Compound & System & Theory & Remark & lg(k$_f$/s⁻¹) at 200 °C, site-normalised, unit coverages & lg(k$_f$/s⁻¹) at 300 °C, site-normalised, unit coverages & lg(k$_f$/s⁻¹) at 400 °C, site-normalised, unit coverages \\
\hline
H$_2$O* + F* → HF* + OH* on Ir(211) (12.8 F/nm² precoverage) & 1.09 nm² cell & harmonic transition-state theory on r²SCAN+rVV10//rev-vdW-DF2 & the same calculation in rev-vdW-DF2 missed its lab check on clean surfaces' barriers; the layer rearranges into a higher form than its reference, and a lower one may exist & 11.9 & 12.2 & 12.4 \\